trigonal Sn₃PtS₆Se₂ in P3m1, under uniaxial strain of +2.4% in the [11-20] direction by r²SCAN+D3(BJ) => mean transverse strain -0.729 %
ZnCdSn2P3Sb in P1, on the lattice of MgZnSn2P3Sb by PBE0 => theoretical band gap 1.6 eV
trigonal ZrTiSe₂Te₂ in P3m1 by DFT-LDA => volume 24 Å³/atom
trigonal RuSeF in P3m1 by rVV10 => net magnetic moment 0.3 μB/atom
hexagonal Ba₃As₂Bi in P-62m by vdW-DF3-opt1 => formation energy -1.0 eV/atom
orthorhombic Lu₂Sc₂S₃O₄ in Amm2 by DFT (PBEsol) => mean electronic relative permittivity 7.091, long-wavelength refractive index (mean over directions) 2.663
monoclinic MgPbSSe in C2/m by DFT (PBEsol) (remark: doubtful) => mean electronic relative permittivity 10.23, long-wavelength refractive index (mean over directions) 3.199
orthorhombic In₃PAsSb in C222 by r2SCAN meta-GGA (remark: doubtful: the gap is so narrow that the bands may be crossed or inverted) => theoretical band gap 0.1 eV